Calculated properties

- reduced-density amorphous InGaZnO4 (ρ = 5.24 g cm⁻³), O atom (bonded to 1 In, 1 Ga and 1 Zn; 3.87 Å from the defect) at interstitial H (charge +1; as a hydroxyl; nearest metals Ga at 2.3 Å, Zn at 2.5 Å, In at 2.6 Å, Ga at 2.8 Å and Zn at 3.4 Å): DFT (r2SCAN) (remark: such values missed their lab check; a learned potential made the glass; includes a lasting rearrangement of the glass) NQCC C_Q for ¹⁷O 5.05 MHz, EFG asymmetry parameter η 0.42